Crystal	Space group	Case	Functional	Remark	Result
fluorinated bixbyite In2O3(111), with 3.4 F per nm²	-	reaction In* + 3 F* + 2 H2(g) → In vacancy + InH2F(g) + 2 HF(g) at a top In atom (originally bonded to 3 O and 3 F), 1.78 nm² cell	r²SCAN+rVV10	this method missed its lab check on which materials etch	overall reaction energy per atom removed 7.23 eV
substitutional nitrogen impurity (N_O) in amorphous In-Ga-Zn-O of composition In:Ga:Zn = 3:2:1	-	original local environment of the O site: 1 Ga at 1.88 Å, 1 Zn at 1.98 Å, 2 In at 2.36 and 2.58 Å	r2SCAN	a learned potential made the glass; not checked against measurements, and a related check on crystals missed; one site in one model	reaction energy Er for occupying the vacant O site from ½N2 (charge state going from 0 to -1, electron chemical potential at the CBM, negative if downhill) -0.68 eV; reaction energy Er for occupying the vacant O site from ½N2 (charge state going from +2 to -1, electron chemical potential at the CBM, negative if downhill) -0.34 eV
first transition state in the aqueous cleavage of the Si-Si bond of SiH2(OH)-SiH(SiH3)2 (a cluster model of silicon) by water	-	3 further explicit waters, in pure water, direct path with no adduct; at this point: Si-O forms, Si-Si breaks and H transfer	ωB97M-V/SMD//B3LYP-D4	-	bond order (Wiberg) of the Si–Si linkage to the departing fragment 0.38; partial charge on the central Si from IAO population analysis 1.23 e; leaving-silicon IAO charge -0.34 e; Si-O Wiberg bond order (forming bond) 0.60
a-SiO2 (4.1 F/nm²)	-	surface F atom (bonded to Si, and to Al of the adsorbate; 0.5 Å below the adsorbate-free surface's top heavy atom) beside reacted AlMe3 (split into C2H6Al (on F and O) and CH3 (on Si)), adsorbate coverage of 0.69 per nm²	r²SCAN+rVV10	one small patch, and a learned potential made the glass; the surface is metastable, as it has a lower form; other products may be lower	d(F–Si) 1.61 angstrom; d(F–Al_ads) 2.09 angstrom
O vacancy decorated with 2 F atoms near the amorphous Al2O3/amorphous InGaZnO4 interface	-	6.6 Å into the a-InGaZnO4 from interface 2	HSE06	one site in one model; a lower structure may be missing; not checked against measurements	dissociation energy into 2 separate interstitial F atoms 6.3 Å into amorphous InGaZnO4 (positive if bound), Fermi level at the valence band maximum of amorphous InGaZnO4 -3.42 eV; energy gained by binding 2 separate interstitial F atoms from 6.3 Å into a-InGaZnO4 (positive if bound), EF at the middle of the a-InGaZnO4 band gap 1.83 eV
non-crystalline In-Zn oxide of metal composition In:Zn = 1:1	-	In atom (with a share of the trapped electrons; neighbours O at 2.09, 2.15, 2.38 and 2.54 Å; nearest metal Zn at 2.61 Å; 3.06 Å from the defect) at interstitial H (charge -1; as a hydroxyl; nearest metals In at 2.7 Å, In at 2.7 Å, In at 2.9 Å, In at 3.1 Å and Zn at 3.1 Å)	LAK ΔSCF on r²SCAN geometries	not checked against measurements; a learned potential made the glass; it may ionize in a larger cell; metals trap two of the electrons, and in HSE06 such forms are almost never as stable as charge +1; includes a lasting rearrangement of the glass; without the cell's charged background, about 0.2 eV higher per unit of positive charge	In 3d core-level binding energy shift relative to the In average in the defect-free film -0.40 eV
Ni_3 cluster on the bare buckled-dimer Ge(100) surface in its p(2×2) cell	-	lowest energy found, reactions with the surface allowed	PBEsol	the same calculation in r2SCAN+rVV10 missed its lab check; an atom lies within the surface; it reacts with the surface, and a lower structure may well be missing	cluster binding energy per atom vs. separated adatoms on the surface (positive = bound) 0.26 eV; energy per metal atom referenced to the bulk phase of the metal 0.39 eV; average energy per atom needed to remove all atoms of the cluster from the surface to vacuum as free atoms 5.07 eV
gas-phase ion-pair formation e⁻ + Te(SiMe3)F → TeF⁻ + SiMe3⁺ + e⁻	-	-	CCSD(T)//ωB97X-D3(BJ)	not checked against measurements	thermochemical onset at 0 K 6.94 eV
orthorhombic RhScSi	Pnma	r2SCAN-relaxed structure, b < a < c	PBEsol + Boltzmann transport with a constant mean free path	not checked against measurements	transverse orbital magnetoresistance Δρ/ρ at Bλ = 100 T nm (averaged over three axes) 0.51 %; transverse orbital magnetoresistance Δρ/ρ at Bλ = 1000 T nm (averaged over three axes) 22 %; orbital contribution to the longitudinal magnetoresistance at Bλ = 100 T nm, averaged over x, y and z 0.20 %; orbital contribution to the longitudinal magnetoresistance at Bλ = 1000 T nm, averaged over x, y and z 8.2 %
c-CH2CH2CH2CH2CH2CH2/Mo(111)	-	-	detailed balance with unit sticking on optB88-vdW//rev-vdW-DF2	the same calculation in rev-vdW-DF2 missed its lab check on binding energies	log10 of the thermal desorption rate constant k_des in s⁻¹ at 200 °C 8.2; log10 of the thermal desorption rate constant k_des in s⁻¹ at 300 °C 9.4; log10 of the thermal desorption rate constant k_des in s⁻¹ at 400 °C 10.2
hydrogen-passivated Si0.5Ge0.5(100)-2×1 surface (one H on each dimer atom)	-	In atom (in CH3In; bonded to C, and to 2 Ge of the surface) of reacted InMe3 (split into CH3In (on Ge) and 2 × CH3 (on Si)), adsorbate coverage of 0.82 per nm²	r²SCAN ΔSCF on r²SCAN+rVV10 geometries	its lab check passed, but had no case like this; one random arrangement of the alloy; its calibration, in a metal, may not carry over; other products may be lower	In 3d5/2 binding energy (referenced to the vacuum level of the adsorbate-free surface, calibrated to one measured line) 449.35 eV
a 6-atom Au cluster on bare tetragonal W2N(001), of the β-Mo2N type	-	lowest heaped or upright form	PBEsol	the surface is metastable, as it has a lower form	shortest Au-Au distance in the cluster 2.61 angstrom; shortest bond length to surface W 2.68 angstrom; Σq_Bader over the cluster atoms -2.06 e; Hirshfeld-partitioned net spin moment on the supported cluster 0.0 μB; cluster adhesion energy referenced to the unrelaxed gas-phase cluster in its supported shape (positive means bound) 11.59 eV